Computed values

With hybrid DFT (HSE06), we obtain for ordered AgCdGaTe0.5Se2.5 (space group P1, #1) an average distance from Se to its 4 nearest neighbors of 2.592 angstrom.